DFT results

DD-PBE0 gives H interstitial in amorphous In-Ga-O (In:Ga = 1:5) (remark: a learned potential made the glass; not checked against measurements) a std. dev. over sites of the lowest single-hop barrier for the proton to move to another O, charge +1 of 0.38 eV.
HSE06 (relaxed in HSE06) predicts that an O vacancy holding one H in amorphous In-Ga oxide (In:Ga = 1:1) (remark: a learned potential made the glass; not checked against measurements; in r2SCAN it would probably ionise first at some sites) has a σ over sites of the lowest single-hop barrier for metal-bonded H to hydroxyl, charge +1 of 0.30 eV and a standard deviation of the minimum single-jump activation energy across sites (H hopping among metals, charge +1) of 0.75 eV.
r2SCAN meta-GGA gives an O vacancy holding one H in amorphous In-Ga oxide (In:Ga = 2:1) (remark: a learned potential made the glass; not checked against measurements; in r2SCAN it would probably ionise first at some sites) a standard deviation of the minimum single-jump activation energy across sites (H hopping among metals, charge +1) of 0.67 eV and a σ over sites of the lowest single-hop barrier for metal-bonded H to hydroxyl, charge +1 of 0.33 eV.
HSE06 (relaxed in HSE06) predicts that H_i in amorphous InGaZnO4 with a low mass density of 5.24 g/cm³ (remark: a learned potential made the glass; not checked against measurements; in r2SCAN it would probably ionise first at some sites) has a standard deviation of the minimum single-jump activation energy across sites (H hopping among metals, charge -1) of 0.28 eV.
HSE06 hybrid DFT predicts that H interstitial in amorphous In-Zn-O (In:Zn = 1:3) (remark: a learned potential made the glass; not checked against measurements; only 7 of 28 sites gave a value; in r2SCAN it would probably ionise first at some sites; a larger cell would probably lower r2SCAN's barrier at most sites) has a σ over sites of the lowest single-hop barrier for metal-bonded H to hydroxyl, charge -1 of 0.38 eV.
HSE06 hybrid DFT gives an O vacancy holding two H in amorphous In-Ga-Zn oxide (In:Ga:Zn = 4:1:1) (remark: a learned potential made the glass; not checked against measurements; in r2SCAN it would probably ionise first at some sites) a standard deviation of the minimum single-jump activation energy across sites (H hopping among metals, charge 0) of 0.29 eV.
HISS predicts that H_i in a-In-Ga-Zn-O (In:Ga:Zn = 2:2:1) (remark: a learned potential made the glass; not checked against measurements) has a std. dev. over sites of the lowest single-hop barrier for the proton to move to another O, charge +1 of 0.23 eV.
HSE06 hybrid DFT gives an O vacancy holding two H in amorphous In-Ga-Zn oxide (In:Ga:Zn = 5:1:6) (remark: a learned potential made the glass; not checked against measurements) a standard deviation of the minimum single-jump activation energy across sites (H hopping among metals, charge 0) of 0.49 eV.
HSE06 hybrid DFT predicts that an H-occupied O vacancy in amorphous In-Zn oxide with In:Zn = 5:1 (remark: a learned potential made the glass; not checked against measurements; in r2SCAN it would probably ionise first at some sites) has a σ over sites of the lowest single-hop barrier for metal-bonded H to hydroxyl, charge +1 of 0.37 eV.
DD-PBE0 gives H_i in a-In-Ga-Zn-O (In:Ga:Zn = 4:2:3) (remark: a learned potential made the glass; not checked against measurements; only 10 of 24 sites gave a value; a larger cell would probably lower r2SCAN's barrier at most sites) a σ over sites of the lowest single-hop barrier for metal-bonded H to hydroxyl, charge -1 of 0.47 eV.
HSE06 hybrid DFT predicts that H_O (one H on an O site) in amorphous In-Ga-Zn oxide with In:Ga:Zn = 2:1:2 (remark: a learned potential made the glass; not checked against measurements) has a standard deviation of the minimum single-jump activation energy across sites (H hopping among metals, charge +1) of 0.87 eV.
HSE06 hybrid DFT gives missing oxygen atom in amorphous Ga-Zn oxide with an Ga-to-Zn atomic ratio of 5:1 (remark: a learned potential made the glass; not checked against measurements; only 4 of 32 sites gave a value; in r2SCAN it would probably ionise first at some sites) a standard deviation over sites of the lowest single-hop barrier (charge 0, the O about it rearrange, while its electrons stay on the same two metals) of 0.59 eV.
HSE06 (relaxed in HSE06) predicts that an O vacancy in amorphous In-Zn oxide (In:Zn = 1:2) (remark: a learned potential made the glass; not checked against measurements) has a SD over sites of the lowest one-hop vacancy diffusion barrier, charge state +2 of 0.26 eV.
HISS gives V_O defect in amorphous In-Ga-Zn oxide, In/Ga/Zn = 1/2/1 (remark: a learned potential made the glass; not checked against measurements; in r2SCAN it would probably ionise first at most sites; a larger cell would probably lower r2SCAN's barrier at some sites) a SD over sites of the lowest one-hop vacancy diffusion barrier, charge state 0 of 0.77 eV.
r2SCAN meta-GGA gives an O vacancy holding two H in amorphous In-Ga-Zn oxide (In:Ga:Zn = 3:1:1) (remark: a learned potential made the glass; not checked against measurements) a standard deviation of the minimum single-jump activation energy across sites (H hopping among metals, charge 0) of 0.34 eV and a standard deviation across sites of the minimum single-step activation energy for 2 M–H → M–H + OH (M = metal, q = 0) of 0.34 eV.
DD-PBE0 gives one H substituting for O in amorphous In2O3 (remark: a learned potential made the glass; not checked against measurements; in r2SCAN it would probably ionise first at some sites) a σ over sites of the lowest single-hop barrier for metal-bonded H to hydroxyl, charge +1 of 0.28 eV.